First-principles data

chromium vanadium oxide (CrV3O6) in P1
functional: r²SCAN+U
G: 99 GPa
modulus of elasticity in tension: 260 GPa

HfSi26C27 in F-43m, (111) face
functional: r2SCAN meta-GGA
remark: may be polar
specific surface energy: 3.7 J/m2